| compound | symmetry | system | theory | cross-section at the first peak of the C K edge with a whole hole [Mb] |
|---|---|---|---|---|
| Cr3AlC2 | P63/mmc | element: C, hole: whole | r2SCAN, with a whole hole | 3.019 |